When the reaction O-H* + Mo(MeCp)(CO)2(NO) → O-Mo(CO)2(NO)* + MeCpH (Mo(MeCp)(CO)2(NO) = dicarbonyl(methylcyclopentadienyl)(nitrosyl)molybdenum) at a full inhibitor layer of bis(dimethylamino)dimethylsilane (bound by SiMe2(NMe2)2 + H* → SiC4H12N* + C2H7N; 2.1 per nm²), less one molecule per cell, on amorphous SiO2 film surface with an areal OH density of 4.1/nm² (supercell area 1.45 nm², p_gas = 10 Pa) is calculated with transition-state theory on rev-vdW-DF2//r2SCAN+rVV10 (remark: not checked against measurements; one patch of a glass that a learned potential made; the reference layer relaxed to a lower form; the slab has a lower form; with estimated vibrations), the Ea,des of the gaseous product at 250 °C (Arrhenius) is 1.00 eV and the log10 of the rate coefficient for desorption of the gaseous product in s⁻¹ at 250 °C is 8.0. When the reaction Ru(EtCp)2 → Ru(EtCp)* + EtCp* (Ru(EtCp)2 = bis(ethylcyclopentadienyl)ruthenium) on clean Cu(100) surface (1.01 nm² supercell) is calculated with r2SCAN+rVV10 (remark: this method missed its lab check on barriers; crowded by its periodic images), the surface reaction barrier starting from the adsorbed state is 1.82 eV.